{"compound": "Cd4BeS5", "space_group": "I-4", "method": "r2SCAN+rVV10", "density ρ [g/cc]": 4.60, "E_hull (compound itself excluded from the hull) [meV per atom]": 21, "crystal binding energy relative to isolated atoms [eV atom⁻¹]": 3.30}